Within PW6B95-D3(BJ)//ωB97X-D3(BJ), the gas-phase oxidative addition CuI + NH3 → CuH(NH2)I (remark: the same calculation in ωB97M-V missed its lab check on activation energies) is found to have a TS enthalpy relative to isolated reactants (triplet surface, T = 298 K) of 271.4 kJ/mol.

Within r2SCAN-D4//ωB97X-D3(BJ), the gas-phase ligand-exchange reaction GeH₄ + AlCl₃ → GeH₃Cl + AlHCl₂ (remark: not checked against measurements; the saddle lies below the separated products) is found to have a ΔH‡(298 K) relative to separated reactants on the singlet surface of 72.5 kJ/mol.

Within ωB97M-V//ωB97X-D3(BJ), the gas-phase silylation SiH(N(CH3)2)3 + SiH4 → CH3N(CH3)Si(N(CH3)2)(SiH3)N(CH3)CH3 + H2 (remark: not checked against measurements) is found to have a ΔH‡(298 K) relative to separated reactants on the singlet surface of 283.4 kJ/mol.

Within r2SCAN-D4//ωB97X-D3(BJ), gas-phase SiH₂Cl₂ activation by PtCl₂(CO)₂ through oxidative addition to yield Pt(SiH₂Cl)Cl₃(CO)₂ (remark: the same calculation in ωB97M-V missed its lab check on activation energies; part of the path wasn't followed, so the barrier may be higher) is found to have a ΔH‡(298 K) relative to separated reactants on the singlet surface of 176.2 kJ/mol.

Within PW6B95-D3(BJ)//ωB97X-D3(BJ), the protolytic cleavage of a ligand from MoCl₅ by HN(CH₃)₂ yielding Mo(N(CH₃)₂)Cl₄ and HCl in the gas phase (remark: the same calculation in ωB97M-V missed its lab check on activation energies) is found to have a ΔH‡ (298 K, doublet path, vs. separated reactants) of 16.1 kJ/mol.

the gas-phase reaction GaH2(NCO) → GaH + HNCO was studied in r2SCAN-D4//PBE0-D3(BJ) (remark: not checked against measurements), where its single-step enthalpy barrier at 298 K equals 226.1 kJ/mol.

Si(CH₃)₄ + HCl → SiCl(CH₃)₃ + CH₄ (gas-phase protonolysis) was studied in PW6B95-D3(BJ)//ωB97X-D3(BJ) (remark: the same calculation in ωB97M-V missed its lab check on activation energies), where its ΔH‡(298 K) relative to separated reactants on the singlet surface equals 143.2 kJ/mol.

Within CCSD(T)//PBE0-D3(BJ), the gas-phase reaction Rh(Me-amd)(C2H4)2 + H2 → RhH(C2H4)2 + HMe-amd (Me-amd: N,N'-dimethylacetamidinato) (remark: not checked against measurements; the saddle lies below the separated products; oxidative addition wasn't searched) is found to have a HTS − ΣH(separated reactants) at 298 K, one step of 72.6 kJ/mol.

the gas-phase protolysis Ru(EtCp)(dmpd) + CH3OH → Ru(CH3O)(dmpd) + EtCpH (EtCpH: 1-ethylcyclopentadiene, dmpd: 2,4-dimethylpentadienyl) was studied in PBE0-D3(BJ)//ωB97X-D3(BJ) (remark: the same calculation in ωB97M-V missed its lab check on activation energies; the saddle lies below the separated products), where its ΔH‡(298 K) relative to separated reactants on the singlet surface equals 151.6 kJ/mol.

Within ωB97M(2)//PBE0-D3(BJ), the gas-phase reaction AlH2(hmds) → AlH + SiMe3(NHSiMe3) (hmds: bis(trimethylsilyl)amido) (remark: not checked against measurements) is found to have a single-step enthalpy barrier at 298 K of 298.9 kJ/mol.

the gas-phase reaction Ba(NEtMe)2 → BaH(NEtMe) + MeN=CHMe was studied in r2SCAN-D4//PBE0-D3(BJ) (remark: not checked against measurements; the saddle lies below the separated products), where its single-step enthalpy barrier at 298 K equals 89.5 kJ/mol.

the gas-phase reaction Ti(NEtMe)(OMe)3 → Ti(NHMe)(OMe)3 + C2H4 was studied in CCSD(T)//PBE0-D3(BJ) (remark: not checked against measurements), where its single-step enthalpy barrier at 298 K equals 275.1 kJ/mol.

Within PBE0-D3(BJ), the gas-phase reaction Zn(nPr)2 → ZnH(nPr) + propene (remark: not checked against measurements) is found to have a single-step enthalpy barrier at 298 K of 174.5 kJ/mol and a one-step entropy change on activation at 298 K and 1 bar of -3 J/(mol K).

the gas-phase reaction Y(EtCp)3 + HF → Y(EtCp)2F + EtCpH was studied in ωB97M-V//PBE0-D3(BJ) (remark: not checked against measurements; the reactants first form a complex; the barrier from the reactants' complex may be much higher), where its HTS − ΣH(separated reactants) at 298 K, one step equals -29.6 kJ/mol, its one-step Gibbs activation energy at 298 K and 1 bar with respect to the free reactants equals 15 kJ/mol, its one-step Gibbs activation energy at 500 K and 1 bar with respect to the free reactants equals 46 kJ/mol and its one-step Gibbs activation energy at 700 K and 1 bar with respect to the free reactants equals 78 kJ/mol.

the gas-phase reaction La(OMe)3 + H2O → La(OH)(OMe)2 + MeOH was studied in r2SCAN-D4//PBE0-D3(BJ) (remark: not checked against measurements; the saddle lies below the separated products; the reactants first form a complex; the barrier from the reactants' complex may be much higher), where its HTS − ΣH(separated reactants) at 298 K, one step equals -65.5 kJ/mol.

the gas-phase reaction TeF2 + H2O → TeF(OH) + HF was studied in PBE0-D3(BJ) (remark: not checked against measurements; the barrier from the reactants' complex may be much higher), where its HTS − ΣH(separated reactants) at 298 K, one step equals 10.0 kJ/mol and its Eyring activation entropy of one step at 298 K and 1 bar, with separated reactants as reference equals -149 J/(mol K).

Within PBE0-D3(BJ)//ωB97X-D3(BJ), the gas-phase reaction Si(CH3)3(N(CH3)2) + SiCl(OSiH3)3 → SiCl(CH3)3 + Si(OSiH3)3(N(CH3)2) (second reactant: a molecular model of a chloride; surface modeled: silica) (remark: not checked against measurements; part of the path wasn't followed, so the barrier may be higher) is found to have a ΔH‡(298 K) relative to separated reactants on the singlet surface of 90.6 kJ/mol.

the gas-phase reaction Al(tBu)3 + H2O → Al(tBu)2(OH) + isobutane was studied in CCSD(T)//PBE0-D3(BJ) (remark: not checked against measurements; the reactants first form a complex; the barrier from the reactants' complex may be much higher), where its HTS − ΣH(separated reactants) at 298 K, one step equals -15.7 kJ/mol.

the gas-phase reaction PtMe2(cod) + HF → PtMeF(cod) + CH4 (cod: 1,5-cyclooctadiene) was studied in ωB97M(2)//PBE0-D3(BJ) (remark: not checked against measurements; the barrier from the reactants' complex may be much higher), where its HTS − ΣH(separated reactants) at 298 K, one step equals 83.0 kJ/mol.

the gas-phase reaction Hf(CH3O)3Cp + Si(OH)(NH2)3 → Hf(OSi(NH2)3)(CH3O)2Cp + CH3OH (second reactant: a molecular model of a silanol on nitride; surface modeled: silicon nitride) was studied in PW6B95-D3(BJ)//ωB97X-D3(BJ) (remark: not checked against measurements; the saddle lies below the separated products), where its ΔH‡(298 K) relative to separated reactants on the singlet surface equals -27.9 kJ/mol.

the gas-phase reaction V(OtBu)4 + H2O → V(OH)(OtBu)3 + tBuOH was studied in ωB97M-V//PBE0-D3(BJ) (remark: not checked against measurements; the barrier from the reactants' complex may be much higher), where its HTS − ΣH(separated reactants) at 298 K, one step equals 41.1 kJ/mol, its one-step Gibbs activation energy at 298 K and 1 bar with respect to the free reactants equals 92 kJ/mol, its one-step Gibbs activation energy at 500 K and 1 bar with respect to the free reactants equals 125 kJ/mol and its one-step Gibbs activation energy at 700 K and 1 bar with respect to the free reactants equals 157 kJ/mol.

Within r2SCAN-D4//PBE0-D3(BJ), the gas-phase reaction SiMe3(NEtMe) → SiMe3(NHMe) + C2H4 (remark: not checked against measurements) is found to have a single-step enthalpy barrier at 298 K of 263.9 kJ/mol.

the formation of SiH(CH₂)(CH₃)₂ and OH from SiH(CH₃)₃ and a free O atom via gas-phase abstraction was studied in r2SCAN-D4//ωB97X-D3(BJ) (remark: the same calculation in ωB97M-V missed its lab check on activation energies), where its TS enthalpy relative to isolated reactants (triplet surface, T = 298 K) equals -22.6 kJ/mol.

Within ωB97M-V//PBE0-D3(BJ), the gas-phase reaction SbH2Et → SbH + C2H6 (remark: not checked against measurements; the products need a change of spin) is found to have a single-step enthalpy barrier at 298 K of 179.5 kJ/mol, a single-step Gibbs free energy barrier at 298 K and 1 bar of 178 kJ/mol, a single-step Gibbs free energy barrier at 500 K and 1 bar of 176 kJ/mol and a single-step Gibbs free energy barrier at 700 K and 1 bar of 176 kJ/mol.

Within CCSD(T)//ωB97X-D3(BJ), the silyl-transfer reaction CrO₂Cl₂ + SiH₄ → CrO₂(SiH₃)Cl + HCl in the gas phase (remark: not checked against measurements; a large T1 diagnostic; a lower saddle may exist; its basis overbinds saddles with such heavy atoms, so the barrier is probably too low) is found to have a ΔH‡(298 K) relative to separated reactants on the singlet surface of 134.4 kJ/mol.

Within r2SCAN-D4//PBE0-D3(BJ), the gas-phase reaction SeH(OiPr) → SeH(OH) + propene (remark: not checked against measurements) is found to have a single-step enthalpy barrier at 298 K of 201.3 kJ/mol.

Within PBE0-D3(BJ), the gas-phase reaction AsEt3 + HF → AsEt2F + C2H6 (remark: not checked against measurements; the barrier from the reactants' complex may be much higher) is found to have a HTS − ΣH(separated reactants) at 298 K, one step of 190.5 kJ/mol and an Eyring activation entropy of one step at 298 K and 1 bar, with separated reactants as reference of -139 J/(mol K).

the gas-phase reaction SiH3N(C(CH3)(NCH(CH3)2))(CH(CH3)2) → HiPr-amd + SiH2 (HiPr-amd: N,N'-diisopropylacetamidine) was studied in ωB97M-V//PBE0-D3(BJ) (remark: this method missed its lab check on main-group barriers; the saddle lies below the separated products), where its single-step activation enthalpy at 298 K equals 146.3 kJ/mol.

Within PBE0-D3(BJ), the gas-phase reaction Ga(iPr)Cl2 → GaHCl2 + propene (remark: the same calculation in ωB97M-V missed its lab check) is found to have a single-step enthalpy barrier at 298 K of 190.4 kJ/mol and a one-step entropy change on activation at 298 K and 1 bar of -11 J/(mol K).

the gas-phase reaction ZrCl3(NHiPr) → ZrHCl3 + HN=CMe2 was studied in r2SCAN-D4//PBE0-D3(BJ) (remark: not checked against measurements; the saddle lies below the separated products), where its single-step enthalpy barrier at 298 K equals 143.6 kJ/mol.

Within ωB97M-V//PBE0-D3(BJ), the gas-phase reaction Ru(EtCp)(dmpd) + HF → Ru(dmpd)F + EtCpH (dmpd: 2,4-dimethylpentadienyl) (remark: not checked against measurements; the saddle lies below the separated products; the barrier from the reactants' complex may be much higher) is found to have a HTS − ΣH(separated reactants) at 298 K, one step of 138.0 kJ/mol, a one-step Gibbs activation energy at 298 K and 1 bar with respect to the free reactants of 180 kJ/mol, a one-step Gibbs activation energy at 500 K and 1 bar with respect to the free reactants of 210 kJ/mol and a one-step Gibbs activation energy at 700 K and 1 bar with respect to the free reactants of 240 kJ/mol.

Within PBE0-D3(BJ)//ωB97X-D3(BJ), the gas-phase reaction CH3CH2OH + SiH(NH2)3 → H2 + Si(NH2)3(OCH2CH3) (second reactant: a molecular model of a hydride on nitride; surface modeled: silicon nitride) (remark: not checked against measurements) is found to have a ΔH‡(298 K) relative to separated reactants on the singlet surface of 94.6 kJ/mol.